First-principles data

| compound | space group | method | remark | maximum zone-center phonon frequency (no LO-TO splitting) [1/cm] |
|---|---|---|---|---|
| Na₂AgF₄ | #65 | SevenNet-0 (machine-learned potential) | without LO-TO splitting | 391 |